Computed values

At the DFT-HSE06 level, triclinic F3 In1 Mn1 (P-1) shows an ε_∞ of 3.86, a refractive index of 1.96, a birefringence Δn of 0.497, a below-bandgap Fresnel reflectance of 0.106 and an electronic polarizability α_e of 9.35 Å³ per formula unit.